Computed values

r²SCAN+rVV10 predicts that GaAlSb2 in R3m (at 300 K) has a median mean free path of heat carriers of 850 nm, a median v_g of heat-carrying phonons of 2.4 km s⁻¹ and a median lifetime of heat-carrying phonons of 340 ps. r2SCAN meta-GGA predicts that tetragonal lanthanum niobate (LaNbO4) in I41/a, #88 has a strongest infrared line wavenumber of 646 cm⁻¹, an intensity of the strongest IR band of 3299 km/mol, a total infrared intensity of 6523 km/mol and a highest infrared-active longitudinal optical mode frequency of 822 cm⁻¹.